Computed values

HgTiO3 [R-3c] | DFT-HSE06 | formation energy from the elements: -1.94 eV per atom
rhombohedral germanium telluride | r2SCAN+rVV10 | formation energy from the elements: -0.04 eV per atom; vs expt.: formation enthalpy = -7.8 kcal/mol (298 K)
MgAl2GeO6 [R3] | DFT-r2SCAN | formation energy from the elements: -2.79 eV per atom
K2BaCuGaSi3 [Pmn21] | r2SCANh | formation energy from the elements: -0.24 eV per atom
ZnIn14TcO24 [P-1] | DFT-r2SCAN | formation energy from the elements: -1.81 eV per atom
K3B6O10Br [R3m] | DFT-r2SCAN | formation energy from the elements: -2.54 eV per atom
RaBaPt [P3m1] | r2SCAN+rVV10 | formation energy from the elements: -0.63 eV per atom
Lu2IrAl3 [P63/mmc] | DFT-r2SCAN | formation energy from the elements: -0.85 eV per atom
Zr3Be4Si2 [P-3m1] | DFT-r2SCAN | formation energy from the elements: -0.58 eV per atom
Ca5Zn7Mo6O30 [P1] | DFT-r2SCAN | formation energy from the elements: -2.31 eV per atom
SbAsTeSe2 [P21/c] | HSE06+D3 | formation energy from the elements: -0.13 eV per atom
GaReO5 [P212121] | DFT-r2SCAN | formation energy from the elements: -1.77 eV per atom